Q: What does HSE06 give for SrYAuTeSe$_2$ (space group #63)?
A: The calculated min. direct gap is 1.57 eV, the calculated band gap including spin-orbit coupling is 1.50 eV and the calculated spin-orbit-corrected direct band-gap energy is 1.50 eV.

Q: What does r²SCAN+rVV10 give for Li$_2$PbPuCl$_8$ (space group #2)?
A: The electron effective mass m$_n$* (density of states) is 18 m₀, the N$_c$ at 300 K is 1.9e+21 per cm³, the energy separation to the next conduction band of the same spin is 0.34 eV, the exchange splitting between the conduction band minima of the two spin channels is 1.04 eV, the hole effective mass is 1.7 m₀ and the m*$_{DOS}$,h is 2.0 m₀.

Task: estimate the r²SCAN+rVV10 result for Cs$_2$LiGaBi$_2$ (space group #72).
Answer: hole mass along the a-axis 0.27 m₀, hole effective mass along c 0.62 m₀ and hole effective mass along [010] 3.6 m₀

Q: What does r²SCAN+rVV10 give for K3MoO(SH)S3 (space group Pmn21)?
A: The bandgap pressure coefficient α$_P$ is -54.4 meV/GPa, the calculated bandgap volume deformation potential α$_V$ is 1.17 eV, the calculated dE_g^dir/d ln V is 1.17 eV and the bulk modulus is 21.5 GPa.

Q: What does r2SCAN give for YRh$_2$B (space group #63)?
A: The absorption cross section per particle volume (C$_{abs}$/V) for a small sphere immersed in water, 400 to 700 nm is 15 μm²/μm³ and the absorption cross section per particle volume (C$_{abs}$/V) for a small sphere immersed in water, 700 to 1350 nm is 4.2 μm²/μm³.

Q: What does r²SCAN+rVV10 give for C$_{14}$H$_{15}$N$_3$OS$_2$ (space group #2)?
A: The m$_e$* along a is 1.9 m₀, the electron effective mass at 16° from the b axis is 11 m₀ and the effective mass of electrons at an angle of 15° to the normal of the ab plane is 28 m₀.

Q: What does r²SCAN+rVV10 give for ordered BeBr$_{1.5}$Cl$_{0.5}$ (space group #8)?
A: The hole effective mass along [010] is 2.7 m₀, the hole effective mass at 8° from the c axis is 3.1 m₀ and the hole mass 8° off the bc-plane normal is 7.1 m₀.

Task: estimate the r2SCAN result for Y3Rh9Si2Bi3 (space group P-62m).
Answer: absorption cross section per particle volume (C$_{abs}$/V) for a small sphere immersed in water, 400 to 700 nm 16 μm²/μm³ and absorption cross section per particle volume (C$_{abs}$/V) for a small sphere immersed in water, 700 to 1350 nm 4.8 μm²/μm³

Task: estimate the r2SCAN result for Sc6MgRh5 (space group Immm).
Answer: electronic density of states at the Fermi level N(E$_F$) 0.44 per eV per atom

Q: What does r²SCAN+rVV10 give for Cs$_2$ScInTe$_4$ (space group #70)?
A: The formation enthalpy is -1.14 eV atom⁻¹.

Q: What does r2SCAN give for TiIrSi (space group #62)?
A: The N(E$_F$) with SOC is 0.75 per eV per atom and the cohesive energy with SOC is 6.29 eV atom⁻¹.

Task: estimate the r2SCAN result for La$_3$Ge$_4$ (space group #63).
Answer: interband ε$_2$ at 0.5 eV 25, interband ε$_2$ at 0.75 eV 26, interband ε$_2$ at 1 eV 30, interband ε$_2$ at 1.25 eV 27, interband ε$_2$ at 1.5 eV 26 and interband ε$_2$ at 2 eV 23

Q: What does r2SCAN give for Al2SbO6 (space group P42/mnm)?
A: The ρλ figure of merit along the worst transport axis is 52.5 ×10⁻¹⁶ Ω m² and the spin polarisation of the current is -67 %.

Q: What does r²SCAN+rVV10 give for Ba$_6$PtSb$_2$N (space group #14)?
A: The calculated band gap including spin-orbit coupling is 0.00 eV.

Task: estimate the HSE06 result for Ba$_2$Ga$_2$SiO$_7$ (space group #4).
Answer: calculated band gap 5.09 eV

Q: What does r²SCAN+rVV10 give for KPaTe2 (space group R-3m)?
A: The abs(m$_{spin}$) on Pa (SOC) is 1.38 Bohr magnetons.

Q: What does r2SCAN give for Sr$_2$Ag$_5$Al$_5$ (space group #38)?
A: The hyperbolic bandwidth is 0.00 eV and the interband ε$_2$ averaged over 800–2500 nm is 37.

Q: What does r²SCAN+rVV10 give for Co2TaTe6 (space group C2/m)?
A: The interband ε$_2$ averaged over 800–2500 nm is 21.

Task: estimate the r2SCAN result for Y$_6$Ru$_2$Ga (space group #71).
Answer: interband ε$_2$ at 0.5 eV 57, interband ε$_2$ at 0.75 eV 36, interband ε$_2$ at 1 eV 35, interband ε$_2$ at 1.25 eV 32, interband ε$_2$ at 1.5 eV 28 and interband ε$_2$ at 2 eV 21

Q: What does r²SCAN+U shifted to the HSE06 gap give for Cs$_2$Li$_3$FeO$_4$ (space group #72)?
A: The static index of refraction (electronic only) is 1.81, the ε$_∞$ is 3.27, the refractive index at 589 nm is 1.84, the optical birefringence (λ → ∞) is 0.025, the birefringence value (Δn) at λ = 589 nm is 0.030 and the V-number is 32.

Q: What does r2SCAN give for ordered CaMg$_{0.5}$Zn$_{4.5}$ (space group #166)?
A: The absorption cross section per particle volume (C$_{abs}$/V) for a small sphere immersed in water, 400 to 700 nm is 15 μm²/μm³ and the absorption cross section per particle volume (C$_{abs}$/V) for a small sphere immersed in water, 700 to 1350 nm is 2.6 μm²/μm³.

Q: What does r2SCAN give for BaNiSnGe$_2$ (space group #107)?
A: The shear elastic modulus is 40.0 GPa, the modulus of elasticity is 101 GPa, the Poisson's ratio is 0.26, the ρ$_{calc}$ is 6.91 g/cm3, the bulk modulus is 70.5 GPa and the universal anisotropy index A^U is 0.12.

Q: What does r2SCAN give for BaMnGa$_2$Ge (space group #123)?
A: The 11 component of the elastic stiffness tensor in Voigt notation is 156 GPa, the 12 component of the elastic stiffness tensor in Voigt notation is 5.6 GPa, the 13 component of the elastic stiffness tensor in Voigt notation is 0.5 GPa, the 33 component of the elastic stiffness tensor in Voigt notation is 154 GPa, the 44 component of the elastic stiffness tensor in Voigt notation is 22.2 GPa and the 66 component of the elastic stiffness tensor in Voigt notation is 26.5 GPa.

Q: What does r2SCAN give for LuCuSb2 (space group P4/nmm)?
A: The electronic density of states at the Fermi level N(E$_F$) is 0.28 per eV per atom.